Calculated properties

Compound	Space group	System	Method	Result
delafossite LuAgO₂	-	-	DFT (r2SCAN)	V/N 15.6 Å3/atom
Ti11O18	P1	-	DFT (r2SCAN)	B0 206 GPa
Sc6Ni5	Immm	-	DFT (r2SCAN)	electrical resistivity of a square nanowire 8 nm wide at room temperature (r2SCAN, with any SOC correction) 27.5 μΩ cm; Drude relaxation time at room temperature (r2SCAN, with any spin-orbit correction) 13.6 fs; ρph(77 K) from Ziman's formula (r2SCAN, with any SOC correction) 4.90 μΩ cm; plasma frequency ωp (r²SCAN, with any spin-orbit correction) 3.47 eV; (1/ρ)(dρ/dT) of the phonon-limited resistivity at room temperature in r2SCAN with any SOC correction 0.360 % per K; resistivity anisotropy ρ_max/ρ_min 2.83
alpha-Hg2MoO4	C2/c	temperature: 300	HSE06+D3	κph at room temperature along the most thermally conductive direction, from the BTE at the HSE06 level 3.56 W m⁻¹ K⁻¹; orientation-averaged phonon thermal conductivity at room temperature excluding phonon-isotope scattering (BTE with the HSE06 hybrid functional) 1.96 W m⁻¹ K⁻¹; four-phonon scattering fraction for heat-carrying phonons at room temperature (BTE, HSE06) 18.9 %; phonon mean-free-path at a normalised accumulated thermal conductivity of 0.5 at room temperature (Peierls–Boltzmann equation, HSE06) 19.3 nm; HSE06 lattice thermal conductivity in the a direction at room temperature from the phonon BTE 2.00 W m⁻¹ K⁻¹; κL along b at room temperature (BTE, HSE06) 0.85 W m⁻¹ K⁻¹
NaInSe2	R-3m	-	strained cells' levels (r2SCAN, without spin-orbit coupling)	deformation potential constant E1 for electrons 1.4 eV
tetragonal RuCu₂Zn₅	I4/mmm	-	DFT (r2SCAN)	maximum magnetic moment on an individual atom 0.68 Bohr magnetons; saturation magnetization 0.09 T; Fermi-level spin polarization magnitude 15 %; magnetic energy difference ΔE = E_other − EFM (lowest-energy other order) 10 meV per magnetic atom
trigonal Au₂Cd₃	P3̄m1	-	DFT (r2SCAN)	magnetic moment 0.00 μ_B/atom
hexagonal Y₃CuSiS₇	P6₃	element: S, site: S3	BSE on r2SCAN	E_CBM − E_peak for the first S K-edge XANES peak (BSE) -1.8 eV; linear dichroism in S K-edge XAS 0.04 Mb
ZnBeO2	I-42d	-	vdW-DF3-opt2	magnetic moment 0.00 μ_B/atom
tetragonal CuZn₂AlTe₄	I4̄	-	r2SCAN, for one domain at 0 K	abs(d33) 0.0 pC/N
LaPd3Se4	Pm-3n	-	r2SCAN+rVV10	magnetic moment 0.00 μ_B/atom
monoclinic Ag₂ZnSiO₄	Pc	-	r2SCANh	low-frequency dielectric constant 8.9